Computed values

1. MoWCoNi2Si4 (C2), under 8 GPa: r2SCAN meta-GGA unit-cell edge length a 6.604 angstrom, lattice parameter b 12.02 angstrom, unit-cell edge length c 6.608 angstrom, calculated density 7.843 g/cm3, average nearest-neighbor distance ⟨d_NN⟩ 2.300 angstrom, smallest first-neighbour distance of cobalt 2.251 angstrom
2. La2Zr2O7 (C2/m), -3% biaxial strain parallel to (001): HSE06 hybrid DFT unit-cell edge length a 6.913 angstrom, lattice parameter b 9.780 angstrom, unit-cell edge length c 5.870 angstrom, calculated density 4.864 g/cm3, average nearest-neighbor distance ⟨d_NN⟩ 2.044 angstrom, smallest first-neighbour distance of oxygen 1.965 angstrom [lab value: unstrained La2Zr2O7 (pyrochlore, Fd-3m): density = 6.05 g/cm³ (ceramic, theoretical X-ray density, XRD lattice constant)]
3. Lu3Bi3Al2N (Fmm2): DFT (PBEsol) (remark: without LO-TO splitting) maximum zone-center phonon frequency (no LO-TO splitting) 696 cm^-1
4. AuAlSe2 (R-3m): vdW-DF2 effective mass of electrons 0.11 m_0
5. CrMn3Ni2 (Amm2), biaxially strained by +2.4% in the (001) plane, cell otherwise fixed: DFT (PBEsol) reflectivity at 589 nm 72.67 %, index of refraction at 589 nm 3.696, imaginary refractive index (589 nm) 5.660, index of refraction at 193 nm 1.085, imaginary refractive index (193 nm) 2.150
6. MnFe2Pt2Pd5 (P4/mmm): BEEF-vdW density of states N(E) averaged over approximately E_F ± 0.2 eV 0.840 states/eV per atom, DOS spin polarization near E_F -32.97 %, highest spin magnetic moment among all atomic sites 3.893 μB
7. Hf2CN4 (P-3m1): HSE06 hybrid DFT computed energy gap 3.53 eV
8. RbKZnTe (F-43m), at the lattice parameters of RbKHgTe: r2SCAN meta-GGA compression modulus 14 GPa
9. CsScH2P2O8 (P21/c), +4.5% axial strain in the [100] direction: HSEsol+SOC computed energy gap 6.78 eV
10. MgAg2F12 (P-4m2): SevenNet-l3i5+D3(BJ) (machine-learned potential) (remark: doubtful: it relaxed to a cell whose proportions differ from the given one's by over 8%) mean atomic volume 17.8 A^3/atom
11. Fe2Co2Al3Si (P4/mmm), +2% uniaxial strain along [001]: MS-PBEl computed energy gap 0.00 eV
12. V8Re (I4/mmm): DFT (PBEsol) computed energy gap 0.00 eV
13. Nb3Pd2 (I4/mmm): SCAN density of states N(E) averaged over approximately E_F ± 0.2 eV 0.715 states/eV per atom
14. Fe2Au6Ag (C2/m): DFT (PBEsol) mean atomic volume 15.9 A^3/atom
15. FeCoNi3 (R3m): r2SCAN meta-GGA net magnetization 1.35 μ_B/atom
16. Sr2PdAuIn4 (Amm2): vdW-DF-cx density of states N(E) averaged over approximately E_F ± 0.2 eV 0.429 states/eV per atom
17. W3Au (Pm-3n), -1.6% axial strain in the [111] direction: HSE06 hybrid DFT uniaxial stress (tension positive) 1.114 GPa
18. HfSnS4 (P-3m1): rev-vdW-DF2 computed minimum direct energy gap 1.553 eV
19. Sc5Co4Si (P4/mmm): r2SCAN meta-GGA elastic stiffness constant C33 171.0 GPa, elastic stiffness constant C44 63.79 GPa, highest spin magnetic moment among all atomic sites 1.295 μB, Poisson's ratio ν_H in the Hill approximation 0.241, polycrystalline longitudinal sound velocity 5.964 km/s, polycrystalline shear wave velocity 3.482 km/s
20. Pb5Ge2Sn3 (Imm2): MS1 density of states N(E) averaged over approximately E_F ± 0.2 eV 0.207 states/eV per atom
21. C14H4S12 (P-1), -3% biaxial strain parallel to (001): r2SCAN meta-GGA effective mass of electrons 2.42 m_0
22. CSe2 (P42/mnm): r2SCAN+rVV10 mean atomic volume 30.1 A^3/atom
23. CuAgBiF8 (Cm), -1.5% uniaxial strain along [100]: r2SCAN meta-GGA net magnetization 0.09 μ_B/atom
24. VNi5As (P4/mmm): r2SCAN meta-GGA calculated density 8.293 g/cm3, average nearest-neighbor distance ⟨d_NN⟩ 2.399 angstrom, unit-cell edge length a 3.564 angstrom, unit-cell edge length c 6.608 angstrom, average distance from the V site to its 12 nearest neighbors 2.511 angstrom